Computed values

Calculations on CsCl-type YbMg with r²SCAN yield a bulk modulus K of 30 GPa.
With r²SCAN, we obtain for Re2Ni2OsIr (P21/m) a volumetric mass density of 18.42 g/cm^3, a cohesion energy of 6.66 eV per atom and an electronic DOS g(E$_F$) of 0.63 per eV per atom.
Calculations on Cs$_3$Sn$_3$Bi (R3c) with r²SCAN with spin-orbit coupling yield a r2SCAN spin splitting at the valence band maximum of 0.000 meV, a r2SCAN-calculated Rashba SOC parameter α of the VB edge of 0.13 eV Å, a r²SCAN spin-splitting energy ΔE at the CBM of 12 meV, a r2SCAN Rashba coefficient α$_R$ at the CBM of 0.09 eV Å and a ΔE$_{valley}$ (VBM, r2SCAN) of 0.000 meV.
Calculations on MgHfH6 (Pm-3) with GGA-PBE yield a net magnetic moment μ of 0.00 μ_B/atom.
Calculations on KHgSb (P6$_3$/mmc) with r²SCAN+rVV10 yield a volume of 33.4 Å3/atom.
Calculations on EuPO$_3$ (P$\bar{3}$m1) with r²SCAN+rVV10 yield a volumetric mass density of 5.59 g/cm^3, a decomposition energy (negative if stable) of 181 meV atom⁻¹ and a cohesion energy of 5.69 eV per atom.
With GGA-PBE, we obtain for SrHBr (P4/nmm) a volumetric mass density of 4.19 g/cm^3, a decomposition energy (negative if stable) of -32 meV atom⁻¹ and a cohesion energy of 3.15 eV per atom. Experiment gives it a density of 4.22 g/cm³ (PbClF type, 298 K).
With r²SCAN+D4, we obtain for Hg4O2BrF (C2) a volume of 23.1 Å3/atom.
Calculations on La$_2$PtGe$_6$ (Amm2) (compare: mixture) with RPBE against the same mixture yield a RPBE energy relative to the mixture of competing phases of 72 meV atom⁻¹.
With r²SCAN, we obtain for ScNbSb (I4/mmm) a formation energy per atom of -0.71 eV per atom.
Calculations on WOCl3 (P42nm) with GGA-PBE yield a volume of 27.9 Å3/atom.
With r²SCAN with spin-orbit coupling, we obtain for Pt$_5$S$_2$Br$_6$ (Immm) a r2SCAN spin splitting at the valence band maximum of 0.000 meV, a r2SCAN-calculated Rashba SOC parameter α of the VB edge of 0.00 eV Å, a r²SCAN spin-splitting energy ΔE at the CBM of 0.000 meV, a r2SCAN Rashba coefficient α$_R$ at the CBM of 0.00 eV Å and a ΔE$_{valley}$ (VBM, r2SCAN) of 0.000 meV.